DFT results

Zn3MgS3Se (Amm2, no. 38) was studied in DFT (r2SCAN), where its volume equals 21.1 Å³ per atom.